Simulation summary

Sb4Te2S (R-3m) was studied in r2SCAN+D3(BJ), where its elastic stiffness constant C44 equals 23.08 GPa and its Poisson's ratio (Voigt–Reuss–Hill average) equals 0.235.